Formula	Case	Theory	Remark	Molybdenum 3d5/2 electron binding energy below the Fermi level after calibration against a single experimental peak [eV]	EB(Mo 3d5/2) − EB(substrate Mo 3d5/2) [eV]
bare (110)-oriented molybdenum surface	surface Mo atom (bonded to 10 Mo, and to 2 C of the adsorbate; 0.1 Å above the adsorbate-free surface's top heavy atom) beside reacted hexafluorobutadiene (split into C4F4 (on Mo) and 2 × F (on Mo)), coverage 0.89 per nm²	PBEsol ΔSCF on r2SCAN+rVV10 geometries	its lab check passed, but had no case like this; other products may be lower	227.71	-0.19